Calculated properties

CsCr3S3 [Fmmm] / DFT (r2SCAN) / transport spin polarization (negative if minority spins dominate) 0.00 %
CdTe3 [Im-3m] / r2SCAN+rVV10 / transport spin polarization (negative if minority spins dominate) 0.00 % / root mean square Fermi velocity 14.75 10⁵ m/s / smallest principal plasma frequency 7.90 eV / ρ0λ 12.0 10⁻¹⁶ Ω m² / best-axis ρλ product 12.0 10⁻¹⁶ Ω m² / resistivity times electron mean free path along the axis where the product is largest 12.0 10⁻¹⁶ Ω m²
Ge3Te4 [R-3m] / DFT (r2SCAN) / transport spin polarization (negative if minority spins dominate) 0.00 % / smallest principal plasma frequency 3.90 eV / largest principal plasma frequency 4.73 eV / ρ0λ 16.3 10⁻¹⁶ Ω m² / best-axis ρλ product 15.1 10⁻¹⁶ Ω m² / resistivity times electron mean free path along the axis where the product is largest 19.7 10⁻¹⁶ Ω m²
Sr2CaGa8 [Immm] / DFT (r2SCAN) / transport spin polarization (negative if minority spins dominate) 0.00 % / smallest principal plasma frequency 1.74 eV / largest principal plasma frequency 4.60 eV / ρ0λ 23.8 10⁻¹⁶ Ω m² / best-axis ρλ product 16.7 10⁻¹⁶ Ω m² / resistivity times electron mean free path along the axis where the product is largest 87.6 10⁻¹⁶ Ω m²
AcMgSb2 [Pbcm] / DFT (r2SCAN) / transport spin polarization (negative if minority spins dominate) 0.00 % / smallest principal plasma frequency 0.80 eV / ħω_p,max (r2SCAN) 4.92 eV / ρ0λ 53.3 10⁻¹⁶ Ω m² / best-axis ρλ product 21.5 10⁻¹⁶ Ω m² / resistivity times electron mean free path along the axis where the product is largest 304.1 10⁻¹⁶ Ω m²
Pt2Cu4Zn [C2/m] / DFT (r2SCAN) / transport spin polarization (negative if minority spins dominate) 0.00 % / smallest principal plasma frequency 5.86 eV / largest principal plasma frequency 6.45 eV / ρ0λ 10.2 10⁻¹⁶ Ω m² / best-axis ρλ product 9.3 10⁻¹⁶ Ω m² / resistivity times electron mean free path along the axis where the product is largest 11.0 10⁻¹⁶ Ω m²
B2 IrAl [Pm-3m] / DFT (r2SCAN) / transport spin polarization (negative if minority spins dominate) 0.00 % / smallest principal plasma frequency 4.38 eV / largest principal plasma frequency 4.38 eV / ρ0λ 23.9 10⁻¹⁶ Ω m² / best-axis ρλ product 23.9 10⁻¹⁶ Ω m² / resistivity times electron mean free path along the axis where the product is largest 23.9 10⁻¹⁶ Ω m²
LiAuGa2 [Fm-3m] / DFT (r2SCAN) / transport spin polarization (negative if minority spins dominate) 0.00 % / smallest principal plasma frequency 7.34 eV / largest principal plasma frequency 7.34 eV / ρ0λ 11.3 10⁻¹⁶ Ω m² / best-axis ρλ product 11.3 10⁻¹⁶ Ω m² / resistivity times electron mean free path along the axis where the product is largest 11.3 10⁻¹⁶ Ω m²